DFT results

[HSEsol] Ga₄Co₂Zr₃ (P6̄), Ga_{Co}× defect (next to 3 Ga and 6 Zr), 27-atom cell: N(E) within ~0.4 eV of E_F = 0.283 states/eV per atom
[hybrid DFT (HSE06)] Mo2Ga2C (P63/mmc), Ge substituting for Ga, 1 in 16: N(E) within ~0.4 eV of E_F = 0.288 states/eV per atom
[TM] GaZnIr₂ (Fm3̄m) (remark: doubtful): N(E) within ~0.4 eV of E_F = 0.314 states/eV per atom
[vdW-DF3-opt1] PdPt₆Mo (P4/mmm), Ga_{Pt} defect (next to 4 Pd and 8 Pt), 1 in 24: N(E) within ~0.4 eV of E_F = 0.921 states/eV per atom
[DFT-PBEsol] PtLaGe₃ (P2/m): N(E) within ~0.4 eV of E_F = 0.331 states/eV per atom
[vdW-DF3-opt2] Cr5MnSi2 (P-4m2), neutral Mn vacancy, 32-atom cell: N(E) within ~0.4 eV of E_F = 0.768 states/eV per atom
[DFT (r2SCAN)] Sc10Sn3Sb3 (P31m), Al substituting for Sb, 1 in 9: N(E) within ~0.4 eV of E_F = 0.736 states/eV per atom
[HSEsol] Al₃TiSc₄ (P4/mmm), Ti_{Al}× defect (site 1 of 3), 32-atom cell: N(E) within ~0.4 eV of E_F = 0.447 states/eV per atom, DOS spin polarization near E_F = -17.88 %, total spin moment m_s of the cell = 15.15 μ_B, maximum site-projected spin moment = 2.014 μ_B
[hybrid DFT (HSE06)] Cu₆AgIr (P4/mmm), v_{Cu}× defect (next to 2 Ag, 8 Cu and 2 Ir), 32-atom cell: N(E) within ~0.4 eV of E_F = 0.323 states/eV per atom
[HISS] Mo₄W₃Ta (Pmmm): N(E) within ~0.4 eV of E_F = 0.334 states/eV per atom
[DFT (LDA)] In₃Ir (Cmcm), Sn_{In} defect (3-fold site), 1 in 18: N(E) within ~0.4 eV of E_F = 0.399 states/eV per atom
[OFR2] FeRu₄Hf₃ (P4/mmm), Hf_{Ru}× defect (9-fold site), 32-atom cell: N(E) within ~0.4 eV of E_F = 0.424 states/eV per atom, DOS spin polarization near E_F = -8.75 %, total spin moment m_s of the cell = 14 μ_B, maximum site-projected spin moment = 2.904 μ_B
[DFT (r2SCAN)] Ni₃Pt (I4/mmm), v_{Ni}× defect (site 3 of 3), 32-atom cell: N(E) within ~0.4 eV of E_F = 1.065 states/eV per atom, DOS spin polarization near E_F = -73.55 %, total spin moment m_s of the cell = 21.7 μ_B, maximum site-projected spin moment = 0.996 μ_B
[BEEF-vdW] famatinite-type Cu₃AsSe₄, Nb_{Cu} defect (site 2 of 2), 1 in 15: N(E) within ~0.4 eV of E_F = 0.387 states/eV per atom
[DFT (r2SCAN)] Nb₅HfC₄ (P1̄): N(E) within ~0.4 eV of E_F = 0.409 states/eV per atom
[DFT (r2SCAN)] CoNi13Ge2 (P-6m2): N(E) within ~0.4 eV of E_F = 1.025 states/eV per atom, DOS spin polarization near E_F = -62.10 %, maximum site-projected spin moment = 2.118 μ_B
[LDA (VWN)] HfPt6Ag (P4/mmm): N(E) within ~0.4 eV of E_F = 0.787 states/eV per atom
[DFT-PBEsol] Al₆Rh₄CoPt (Amm2): N(E) within ~0.4 eV of E_F = 0.355 states/eV per atom, mixing energy relative to PtCo₅Al₆ and PtRh₅Al₆ in the Cmmm structure = 9.028 meV per atom
[hybrid DFT (HSE06)] CuPt (I4₁/amd), v_{Cu}× defect, 32-atom cell: N(E) within ~0.4 eV of E_F = 0.491 states/eV per atom
[SCAN+rVV10] Al₅W (P6₃22), Nb_{W} defect, 1 in 6: N(E) within ~0.4 eV of E_F = 0.182 states/eV per atom
[DFT-PBEsol] Zr2PtPdCu2In2 (P-4m2), neutral Zr-on-Pt antisite, 32-atom cell: N(E) within ~0.4 eV of E_F = 0.542 states/eV per atom
[hybrid DFT (HSE06)] Ca3Mg2Ga (C2/m): N(E) within ~0.4 eV of E_F = 0.578 states/eV per atom
[DFT-PBEsol] CV₂ (P3̄m1), Zr_{V} defect, 1 in 18: N(E) within ~0.4 eV of E_F = 0.664 states/eV per atom
[r²SCAN+rVV10] lead dioxide (Pnma), Mn_{Pb} defect, 1 in 8: N(E) within ~0.4 eV of E_F = 0.117 states/eV per atom, DOS spin polarization near E_F = 70.08 %, total spin moment m_s of the cell = 2.953 μ_B, maximum site-projected spin moment = 2.516 μ_B